DFT results

| formula | symmetry | case | functional | coherence (tunnelling) conductivity normalised to total κL at 300 K (BTE, MLIP force constants) [%] | 4-phonon scattering normalised by total scattering for heat-transporting modes at 300 K (phonon Boltzmann equation, MLFF) [%] | phonon MFP at 50% of cumulative κL at 300 K from the Boltzmann transport equation with an MLIP [nm] | lattice thermal conductivity κa at 300 K (Boltzmann transport, ML potential) [W m⁻¹ K⁻¹] | lattice contribution to the thermal conductivity along b at 300 K (Boltzmann transport, ML interatomic potential) [W m⁻¹ K⁻¹] | κL along c at 300 K (MLIP-BTE) [W m⁻¹ K⁻¹] |
|---|---|---|---|---|---|---|---|---|---|
| LiAlSi3As2 | R3m | temperature: 300 | Boltzmann equation in PET-MAD, on a structure that the potential relaxed and DFT didn't | 1.51 | 7.4 | 109.8 | 32.41 | 32.41 | 8.05 |
| BeCuO2 | P4_2/mmc, no. 131 | temperature: 300 | Boltzmann equation in PET-OMat, on a structure that the potential relaxed and DFT didn't | 1.00 | 4.0 | 78.5 | 66.07 | 66.07 | 42.41 |